Computed values

Task: estimate the rev-vdW-DF2 result for PdPtSSe3 in P21, No. 4 (+3% uniaxial strain parallel to [010]).
Answer: longest distance from Pd to its first shell of neighbours 2.482 Å and mean transverse strain -1.374 %

Q: What does PBEsol give for IrRhPd2 in C2/m (-3% uniaxial strain along [001])?
A: The longest distance from Pd to its first shell of neighbours is 2.753 Å and the mean transverse strain is 0.990 %.

Task: estimate the LDA result for PtPdSi2 in Pmn21 (-1% uniaxial strain along [100]).
Answer: longest distance from Pd to its first shell of neighbours 2.879 Å and mean transverse strain 0.375 %

Q: What does rVV10 give for PdSSe in Pca21, No. 29?
A: The longest distance from Pd to its first shell of neighbours is 2.501 Å.

Q: What does PBEsol give for Fe2MnNi2Pd in Cm, No. 8 (under biaxial strain of -1.2% in the (001) plane)?
A: The longest distance from Pd to its first shell of neighbours is 2.605 Å and the strain normal to the (001) plane is 1.295 %.

Task: estimate the PBEsol result for Pd5Pt3 in Cmm2, No. 35 (under biaxial strain of +2% in the (001) plane).
Answer: longest distance from Pd to its first shell of neighbours 2.802 Å and strain normal to the (001) plane -1.898 %

Task: estimate the PBEsol result for CoPdNi2Ge4 in Pm (+1.5% uniaxial strain along [100]).
Answer: longest distance from Pd to its first shell of neighbours 2.902 Å and mean transverse strain -0.626 %

Q: What does PBEsol give for PdNiSi2 in Pmn21 (-0.5% uniaxial strain along [001])?
A: The longest distance from Pd to its first shell of neighbours is 2.801 Å and the mean transverse strain is 0.192 %.